Crystal & Theory & Remark & Result \\
\hline
monoclinic ZnWO$_4$ & HSE06 & - & theoretical minimum direct energy gap 4.56 eV \\
zero-dimensional perovskite Cs$_4$PbBr$_6$ & HSE06+D3 & the highest polar mode's & long-wavelength transverse optical (TO) phonon frequency 109 cm-1 \\